First-principles data

[DFT-PBEsol] Mo4GaSe8 (F-43m) (remark: doubtful): average DOS within approximately ±0.4 eV of the Fermi level = 0.379 states/eV per atom
[DFT (r2SCAN)] MnMg₃Si₂O₈ (P2₁/c, monoclinic): net magnetization = 0.36 μB per atom